Calculated properties

formula	space group	system	method	remark	result
MgHgTe2	R3m	(11-20) slab, 4.6 Å thick layer	PBEsol	-	ionization potential (IP) 5.45 eV
Cd4TeSe3	P-43m	Te_Cd[0], 32-atom supercell, elemental reference states	vdW-DF-cx	doubtful: it includes the strain energy of another functional's geometry	formation enthalpy 2.50 eV